DD-r2SCAN predicts that the v$_\text{Zn}$-Ag$_\text{Zn}$ complex in wurtzite ZnO (space group #186) (net magnetization 0 μB (q = -1), 1 μB (q = -2)) (remark: a lower electronic state was found; from an extrapolated curve; such barriers missed their lab check, and real ones can be far lower) has a hole capture barrier E$_{b}$ (classical, CCD, initial charge state q = -2) of 0.36 eV. RPBE ΔSCF on r2SCAN+rVV10 geometries gives an O atom (in C11H10Co2O5; bonded to C; O-C 1.14 Å) of the adsorbed product of the step CCTBA → CO* + C11H10Co2O5* (CCTBA dissociates at its Co-C bond) on clean Cu(111) (adsorbed at an areal density of 1.14/nm²) (remark: not checked against measurements; the product may have lower forms; a charge-transfer final state, so the main line may lie higher) a ΔE$_{B}$(O 1s) + Φ(adsorbate-free surface), relative to gaseous Co2(CO)6(HC≡CtBu), O bonded to C of -1.66 eV. HSE06 ΔSCF on r2SCAN geometries gives an O atom (neighbours Ga at 1.90 Å (which has 4 O), In at 2.09 Å (5 O), In at 2.22 Å (6 O), In at 2.43 Å (6 O); 2.0 Å from the defect) at an O vacancy (charge +2; the missing O was bonded to 2 In and 1 Ga; nearest metals Ga at 1.7 Å, In at 2.1 Å, In at 2.3 Å, In at 3.2 Å and Ga at 3.3 Å) in In-Ga-Zn oxide (amorphous, 3:1:1 metal atomic ratio) (remark: not checked against measurements; a learned potential made the glass; without the cell's charged background, about 0.2 eV higher per unit of positive charge) an O 1s chemical shift in binding energy, referenced to the average of all O sites in the defect-free film of 0.82 eV. r2SCAN with HSE06 band edges predicts that the K$_\text{Ga}$ defect in CuAu-ordered Ga$_{0.5}$Al$_{0.5}$As (ordered alloy, at the chemical-potential limit that minimizes the defect formation energy, μ_K = -1.08 eV and μ_Ga = -0.71 eV referenced to the elements) (remark: not converged with the cell's size; not checked against measurements) has a defect formation energy at the valence band maximum (q = +1) of 3.68 eV, a defect formation energy at the valence band maximum (q = 0) of 3.71 eV, a defect formation energy at the valence band maximum (q = -1) of 4.38 eV, a defect formation energy at the valence band maximum (q = -2) of 5.41 eV and a midgap formation energy of 3.46 eV. LDA gives polar orthorhombic (Pca21) Hf$_{0.5}$Zr$_{0.5}$O$_{2}$ with Zn on 3.12% of the cation sites and compensating vacancies on 1.56% of the O sites ((001) film with ε$_{xx}$ = ε$_{yy}$ = 0% in the film plane, one Zr$_{16}$Hf$_{15}$ZnO$_{63}$ SQS supercell, homogeneous reversal, former spacer layers carrying the polarization afterwards and former polar layers acting as spacers) (remark: the same calculation in r2SCAN+rVV10 missed its lab check; real films switch at far lower fields) an ideal coercive field from the steepest point of the switching energy profile, forward of 11.0 MV/cm and an E$_{c}$ (intrinsic, max. path slope, backward) of 9.2 MV/cm. r2SCAN gives a Si vacancy near the SiO$_{2}$/relaxed Si$_{0.75}$Ge$_{0.25}$(001) interface (3.8 Å deep in Si$_{0.75}$Ge$_{0.25}$ from interface 1, site coordinated by 1 Ge and 3 Si) (remark: one site in one model; one charge is only metastable; includes a wider rearrangement of the stack; the carrier is trapped on other atoms nearby; its rebonding leaves an atom further out short of a bond; the defect moves or rebonds away from this site; not converged with the cell's size; the same calculation in HSE06 missed its lab check) a thermodynamic charge transition level ε(-1/-2) referenced to the Si$_{0.75}$Ge$_{0.25}$ valence band maximum of 0.86 eV. r2SCAN gives a Ga atom (bonded to 5 O; to 4 O without the defect; 3.02 Å from the defect) at interstitial H (charge -1; as a hydroxyl; nearest metals Ga at 2.4 Å, In at 2.4 Å, Ga at 2.5 Å, Zn at 2.6 Å and Ga at 2.7 Å) in In-Ga-Zn oxide (amorphous, 1:4:1 metal atomic ratio) (remark: such values missed their lab check; a learned potential made the glass; metals trap two of the electrons, and in HSE06 such forms are almost never as stable as charge +1) a gallium-71 quadrupolar coupling C_Q of 14.1 MHz and an electric-field-gradient (EFG) asymmetry η of 0.74. r2SCAN on r2SCAN+rVV10 geometries gives intact adsorbed SiMe3(OH) on bare Mo(110) (coverage 0.89 per nm²) a work function (WF) of the surface with the adsorbed species of 3.65 eV. harmonic transition-state theory on RPBE//rev-vdW-DF2 gives the elementary step SiFCH$_{3}$* → CH$_{3}$* + SiF* over silicon-terminated ZrSi$_{2}$(021) indexed with c < a < b a log₁₀ of the forward rate constant k$_{f}$ (s⁻¹) at 200 °C of -3.3, a log₁₀ of the forward rate constant k$_{f}$ (s⁻¹) at 300 °C of -0.6, a log₁₀ of the forward rate constant k$_{f}$ (s⁻¹) at 400 °C of 1.3 and a base-10 logarithm of the per-site reverse rate constant in s⁻¹ at 300 °C and unit coverages of -3.6. TASK predicts that a missing aluminum atom near the interface of Al$_{0.5}$Ga$_{0.5}$N coherently grown on GaN(0001) (6.0 Å inside Al$_{0.5}$Ga$_{0.5}$N, measured from interface 2 with the N-polar (000-1) face of GaN, bonded to 4 N) (remark: one site in one model; one charge is only metastable; the defect moves or rebonds away from this site; not converged with the cell's size; the same calculation in HSE06 missed its lab check) has a thermodynamic charge transition level ε(+4/+3) referenced to the GaN valence band maximum of -0.72 eV and a thermodynamic charge transition level ε(+3/0) referenced to the GaN valence band maximum of -0.06 eV. r2SCAN with a full core hole predicts that an O atom (neighbours Ga at 1.82 Å (which has 4 O), Zn at 1.99 Å (4 O), Zn at 2.04 Å (5 O), Zn at 2.23 Å (5 O)) in In-Ga-Zn oxide (amorphous, 2:1:3 metal atomic ratio) (pristine structure from quench run 5, 1 eV line broadening, absolute energy scale set by the measured peak of ZnO) (remark: not checked against measurements; a learned potential made the glass) has an O K-edge XAS peak cross-section (1st of 3 peaks) of 1.42 Mb, a peak absorption cross section at the oxygen K edge (2nd peak out of 3) of 0.88 Mb and an oxygen K-edge X-ray absorption cross section at peak 3 of 3 of 0.42 Mb. a mean-field microkinetic model on rev-vdW-DF2 (worse than guessing on published processes) predicts that thermal Ti(CH$_{3}$CH(CH$_{3}$)O)4–Si$_{3}$H$_{8}$ ALD of Ti$_{5}$Si$_{3}$ onto a Ti$_{5}$Si$_{3}$(0001) slab terminated by both Si and Ti (doses: 10 Pa for 2 s then 100 Pa for 10 s, with 5 s purges) (remark: this model missed its lab check; the model has no sink for the precursor's carbon, so any that stays limits growth; no growth of Ti5Si3; that may be false, as this functional puts deposition too far uphill) has a net growth per cycle (GPC) of Si at 100 °C of 0.00 atoms/nm² and a net growth per cycle (GPC) of Ti at 100 °C of 0.00 atoms/nm². PBEsol ΔSCF on r2SCAN+rVV10 geometries gives an N atom (in C12H30MoN4; bonded to C and Mo, and to W of the surface; one of 2 alike) of reacted Mo(NtBu)2(NMe2)2 (split into C10H24MoN3 (on W) and C2H6N (on W)) on clean W(110) (adsorbed at an areal density of 0.67/nm²) (remark: not checked against measurements; other products may be lower) a core-level N 1s binding-energy shift (relative to N bonded to C and Mo in gaseous Mo(NtBu)2(NMe2)2, after adding the adsorbate-free surface's work function) of -0.20 eV. PBEsol predicts that a single Ni adatom at an A step (with a square microfacet) of Pt(111) (remark: the same calculation in r2SCAN+rVV10 missed its lab check on barriers; a lower route may have been missed) has a ledge diffusion barrier, hopping at the foot of the step of 0.812 eV. r2SCAN+rVV10 gives an O atom (in CHO2; bonded to C, and to Sn of the surface; one of 2 alike) of reacted HCOOH (split into CHO2 (on Sn) and H (on O)) on clean rutile SnO$_{2}$(110) (adsorbed at an areal density of 0.78/nm²) (remark: other products may be lower) an oxygen–carbon bond length of 1.26 Å, an oxygen–tin bond distance to the surface of 2.14 Å and a Δz above the uppermost heavy atom of the adsorbate-free surface of 0.6 Å. rev-vdW-DF2 gives SiH2Cl adsorbed on Co/Si-terminated CoSi(100) precovered with 13.7 Si per nm² (1.17 nm² cell) a shortest bond from adsorbate Si to surface Si of 2.35 Å, a r(Si–H) within the adsorbate of 1.49 Å and a r(Si–Cl) within the adsorbate of 2.08 Å. TASK gives O interstitial near the interface of a-Al$_{2}$O$_{3}$ and the (-201) face of β-phase Ga$_{2}$O$_{3}$ (0.7 Å into the β-Ga2O3 from interface 1, bonded to 1 Al + 1 Ga + 1 O at charge +1, bonded to 3 Al at charge -2) (remark: one site in one model; the defect moves or rebonds away from this site; its depth differs with its charge; the same calculation in HSE06 missed its lab check) an ε(0/-2) − E$_{VBM}$(β-Ga$_{2}$O$_{3}$) of 2.28 eV. G0W0@ωB97X-D3(BJ)//ωB97X-D3(BJ) gives gaseous ZrCp(NMe2)2 (name: (cyclopentadienyl)bis(dimethylamido)zirconium) (remark: not checked against measurements) an E$_{B}$ of occupied level 1 (numbered from the HOMO, degenerate levels grouped) of 5.4 eV, an E$_{B}$ of occupied level 2 (numbered from the HOMO, degenerate levels grouped) of 7.8 eV, an E$_{B}$ of occupied level 3 (numbered from the HOMO, degenerate levels grouped) of 8.2 eV, an E$_{B}$ of occupied level 4 (numbered from the HOMO, degenerate levels grouped) of 8.8 eV, an E$_{B}$ of occupied level 5 (numbered from the HOMO, degenerate levels grouped) of 9.0 eV and an E$_{B}$ of occupied level 6 (numbered from the HOMO, degenerate levels grouped) of 10.7 eV. LC-ωPBE-D3(BJ)/SMD//B3LYP-D4 gives F⁻-induced Si–O bond scission in the SiO$_{2}$ model cluster SiF$_{3}$-OSi(OH)$_{3}$ in water (1 further explicit water, etchant at 1 mol/L, associative path) (remark: this method missed its lab check; with so few waters the separated reactants lie too high, so the etchant seems too reactive) a Gibbs free energy change from the separated reactants to the product complex at 25 °C of -61.8 kJ mol⁻¹. r2SCAN predicts that Li on Zn's site next to N on Se's site in zinc-blende ZnSe (space group F-43m) (charge -1, C3v symmetry) (remark: the cell may be too small) has a ⟨d(N–Zn)⟩ (defect N, 3 neighbors, 64-site cell, 1 k-point) of 1.975 Å, a bond length r(Li–N) at the defect centre (64-site cell, one-point Brillouin-zone sampling) of 2.470 Å and a total spin magnetic moment of 1 Bohr magnetons. PBEsol predicts that the band of the Si-O stretch of OH bonded to Hf and Si (mixed with the torsion of OH bonded to Si; 2 modes per cell) at the reacting site before the step Hf-O-H* + SiH(NMe2)3 → Hf-O-SiH(NMe2)2* + HNMe2 (earlier: HfCl4 binds at O-H and loses Cl as HCl, then H2O replaces the grafted group's Cl with OH, releasing HCl (three times)) on Q³ α-cristobalite SiO$_{2}$(101) surface (4.9 SiOH nm⁻²) (cell area 1.6 nm²) has a mean bond distance of the stretching bonds of 1.679 Å. r2SCAN on HSE06 geometries gives the N$_\text{i}$-Y$_\text{Al}$ complex in wurtzite AlN (net charge +1, spin quantum number 1, approx. C1 local symmetry) (remark: such values missed their lab check; not corrected for spin contamination) a D$_{SS}$ of 22394 MHz and a spin-spin ZFS parameter abs(E$_{SS}$) of 198 MHz. ωB97M-V/C-PCM//B3LYP-D4 gives the oxidation of SiF$_{3}$-CH$_{2}$SiH$_{3}$ at the Si-C bond by CH₃CO₃H in water (a cluster model of SiC or SiCO) (3 additional explicit water molecules, 1 M etchant, stepwise oxidation, alternative to the lowest pathway found) (remark: this method missed its lab check; probably too high, as this functional overestimates saddles with a long O-O bond) a Gibbs free energy of activation ΔG‡ at 25 °C for the greatest climb from the reactants or any previously reached minimum of 138.3 kJ mol⁻¹. transition-state theory on ωB97M-V//PBE0-D3(BJ) gives the gas-phase reaction MoCl4(NCMe)2 + H2 → MoHCl3(NCMe)2 + HCl (NCMe: acetonitrile) (remark: not checked against measurements; oxidative addition wasn't searched) a log10 of the pseudo-first-order rate constant in s⁻¹ at 100 Pa of co-reactant and 200 °C of -10.2, a log10 of the pseudo-first-order rate constant in s⁻¹ at 100 Pa of co-reactant and 300 °C of -7.7 and a log10 of the pseudo-first-order rate constant in s⁻¹ at 100 Pa of co-reactant and 400 °C of -5.9.